Calculated properties

At the r2SCAN meta-GGA level, the (001) surface of La3Ir2Cu (Pnma) shows a specific surface energy of 0.85 J m⁻².

At the r2SCAN meta-GGA level, CsK2Cu3As2 (R-3m) shows a heat of formation of -0.40 eV/atom.

According to r2SCAN meta-GGA, NaV3O8 (P21/m) has a density ρ of 3.22 g cm⁻³, a formation energy with respect to competing phases of 21 meV atom⁻¹ and an atomisation energy per atom of 5.63 eV/atom.

At the r2SCAN meta-GGA level, Zr5N2 (C2/c) shows an elongation of the Wulff polyhedron of 1.11, a flatness of the equilibrium crystal habit of 1.02, a largest {hkl} Wulff area fraction of 25 %, a surface energy weighted by Wulff facet area fractions of 1.941 J m⁻², a nanoparticle formation energy (size 5 nm) of -0.900 eV/atom and an equilibrium crystal shape (ECS) sphericity Ψ of 0.95.

At the HSE06 hybrid DFT level, orthorhombic strontium digermanide shows a calculated lowest direct bandgap of 1.04 eV and a calculated band gap including spin-orbit coupling of 0.80 eV.

At the r2SCAN+U level, CaV2O4 (Fddd) shows a free energy of adsorption ΔG_ads of OH of -0.62 eV, an overpotential for the oxygen evolution reaction (OER) of 1.56 V and a free energy change from *OH to *O of 0.20 eV.

At the r2SCAN meta-GGA level, MnFeSn4 (I422) shows a modulus of rigidity of 51 GPa and an elastic modulus (E) of 122 GPa.

At the r2SCAN+rVV10 level, NaAg7Cd4Si4Te8Se8 (P1) shows a density ρ of 5.54 g cm⁻³, a formation energy with respect to competing phases of 69 meV atom⁻¹ and an atomisation energy per atom of 3.14 eV/atom.

According to r2SCAN meta-GGA, the Ta2Al3 (40-1) surface (C2/m) has a specific surface energy of 2.03 J m⁻².

At the r2SCAN meta-GGA level, the B20 nickel monosilicide (210) surface (P2_13) (no spin) shows a vacuum work function of 4.83 eV. As measured, NiSi (Pnma) has a work function of 4.82 eV.

According to r2SCAN+rVV10, SrCdGa3 (I-4m2) has a volume per atom of 21.8 A^3/atom.

At the r2SCAN+rVV10 level, BaLaO (P4/nmm) shows an elongation of the Wulff polyhedron of 1, a flatness of the equilibrium crystal habit of 1.23, a largest {hkl} Wulff area fraction of 46 %, a surface energy weighted by Wulff facet area fractions of 0.53 J m⁻², a nanoparticle formation energy (size 5 nm) of -1.869 eV/atom and an equilibrium crystal shape (ECS) sphericity Ψ of 0.93.